| Crystal | Space group | Functional | Remark | E_form [eV per atom] |
|---|---|---|---|---|
| SnZnO2 | I4mm | PBE+D3(BJ) | - | -1.3 |
| GaB2N2Sb | Cm | rVV10 | - | -0.2 |
| Hg4SSeTe2 | P4/mmm | SevenNet-l3i5 (machine-learned potential) | - | 0.0 |
| SmLaCrGa6 | F-43m | PBE | - | -0.5 |
| Ni3PtSiGe3 | Pm | PBEsol | - | -0.5 |
| Ho2EuS4 | Pnma | PBE+U | - | -2.4 |
| WReSe4 | P-6m2 | r2SCAN | doubtful: it includes the strain energy of another functional's geometry | -0.3 |
| CdSrOTe | Cmcm | PBE | - | -1.3 |